Calculated properties

PtMn3B (space group Pm-3m) / r2SCAN / shear modulus: 62 GPa / Young's modulus: 160 GPa
PdCu4O5 (space group C2/c), (112) face / r2SCAN / surface energy: 1.07 J/m²
Ru2RhO6 (space group P42/mnm) / r2SCAN / density: 7.09 g/cm³ / energy above competing phases: -2 meV/atom / cohesive energy: 5.03 eV/atom / states at Fermi level: 0.63 per eV per atom
Y2SnSe4 (space group R-3m) / r2SCAN / formation energy: -1.60 eV per atom
InAl3O6 (space group Pca21) / r2SCAN / density: 4.68 g/cm³ / energy above competing phases: 45 meV/atom / cohesive energy: 5.92 eV/atom
LaTlO3 (space group Pnma) / HSE06 / formation energy: -2.04 eV per atom
PtSr3Te4 (space group P-1) / r2SCAN / formation energy: -1.35 eV per atom
ZrMnSr2O6 (space group Fm-3m) / PBEsol+DMFT at 600 K, paramagnetic / largest instantaneous local moment along one axis by DMFT: 3.16 μB / paramagnet's largest lasting local moment along one axis by DMFT: 2.96 μB / gap of the paramagnet by DMFT: 2.8 eV